We ran r2SCAN+rVV10 on Ru (ruthenium metal) and found that its density of states within about 0.4 eV of the Fermi level is 0.744 states/eV per atom.
We ran r2SCAN+D3(BJ) on Hf2TaSnS8 [P3m1] and found that its density of states within about 0.4 eV of the Fermi level is 0.194 states/eV per atom.
When Ag2HgSiOTeSe2 [Cm] is calculated with SevenNet-0 (machine-learned potential), the volume is 25.8 Å³/atom.
We ran r²SCAN on WMoCr [P4/nmm] and found that its density of states within about 0.2 eV of the Fermi level is 0.553 states/eV per atom.
We ran PBEsol on the (110) surface plane of Ta3Au [P4/mmm] (d_slab = 9.5 Å) and found that its work function is 4.72 eV.
When a neutral Ti monovacancy (12-fold site) in Ti5Co [P6_3/mmc] (supercell of 36 atoms) is calculated with r2SCAN+rVV10 (remark: doubtful: the average over energy may be far from the value at the Fermi level itself, and can even change the other way), the density of states within about 0.4 eV of the Fermi level is 1.124 states/eV per atom.
We ran PBEsol on β-zinc orthoarsenite and found that its mean electronic relative permittivity is 3.493 and its long-wavelength refractive index (mean over directions) is 1.869. Measurements on Zn3As2O6 (reinerite, Pbam) find a refractive index of 1.82 (at 589 nm, greatest principal value).
When a neutral Se-on-Al antisite in InAlSe2 [R3m] (28-atom cell, from the pure elements) is calculated with HSE06 (remark: doubtful: it includes the strain energy of another functional's geometry), the formation energy is 3.96 eV.